Calculated properties

In3GaTe10 (Cm) | revPBE0 | calculated band gap: 2.0 eV
C3Si5 (R3m, #160) | PBEsol | volume: 12 Å³/atom
ZnO (R3m) | rigid-ion Morse (force field) | lowest optical phonon at the zone centre (negative if imaginary): 72.40 cm⁻¹
Al4Sb3Se (Pmm2, #25) | SevenNet-l3i5 (machine-learned potential) | volume: 23 Å³/atom
half-Heusler BiPdSc | PET-OMAD-S (machine-learned potential) | volume: 22 Å³/atom
Pt4Se7S (P3m1, #156) | rVV10 | volume: 21 Å³/atom
Al3PSb2 (Imm2, #44), +4.5% biaxial strain parallel to (001) | r2SCAN | volume: 27 Å³/atom
Al3In2As3P2 (Imm2, #44) | r2SCAN | electron effective mass: 0.22 m_e
Zn2Ge2Bi3As (C2) | PET-OMAD-S (machine-learned potential) | bulk modulus: 46 GPa
Cu5Ag (P4/mmm, #123) | LDA (VWN) | density of states within about 0.2 eV of the Fermi level: 0.298 states/eV per atom
Tl2Al2SSe3 (P3m1, #156), -1% biaxial strain parallel to (0001) | PET-OMat-S (machine-learned potential) | volume: 23 Å³/atom
Cd2Mg2S3Se (Cm, #8) | r2SCAN | electron effective mass: 0.22 m_e
GaRu3NbTi (Amm2, #38), +1.5% [001] uniaxial strain | PET-OMat-S (machine-learned potential) (remark: without LO-TO splitting) | highest zone-center phonon: 259 cm-1
AgPtY2 (Amm2, #38) | PBEsol | lowest optical phonon at the zone centre (negative if imaginary): 79.55 cm⁻¹ | electron-phonon coupling constant λ: 0.274 | electrons' mean free path at 300 K: 8.342 nm
NbRu2Zr3N6 (P3m1, #156) | HSEsol | density of states within about 0.4 eV of the Fermi level: 0.172 states/eV per atom
CaSr2Se3 (P-3m1, #164) | SOGGA | elastic Debye temperature: 284.9 K
PbZn2Te3 (Imm2) | LDA | hole mass (harmonic mean over directions): 0.336 m_e
NiAg2W (P4/mmm, #123) | PET-OMat-S (machine-learned potential) (remark: without LO-TO splitting) | highest zone-center phonon: 238 cm-1
γ-H4NI | PET-MAD-S 1.6+D3(BJ) (machine-learned potential) | lowest optical phonon at the zone centre (negative if imaginary): 37.73 cm⁻¹
zinc hexafluorozirconate (R-3, #148) | DD-r2SCANH+SOC | calculated smallest direct gap: 12.36 eV
Ge3Si2C (P3m1, #156) | PET-OMat-S (machine-learned potential) | volume: 19 Å³/atom
AgPdSc (I4mm, #107) | r2SCAN | resistivity at 300 K: 15 μΩ cm
Ga2Cs2BrCl5 (P1, #1) | LDA (remark: doubtful: it includes the strain energy of another functional's geometry) | formation energy: -1.6 eV/atom
TaPt2 (Cmcm) | MACE-MPA-0 (machine-learned potential) | lowest optical phonon at the zone centre (negative if imaginary): 52.37 cm⁻¹